DFT results

Compound & Symmetry & Functional & Remark & VBM depth below vacuum [eV] \\
\hline
PrPaO4 (112) surface & I4_1/amd, tetragonal & DFT-r2SCAN & 4f levels left out & 6.35 \\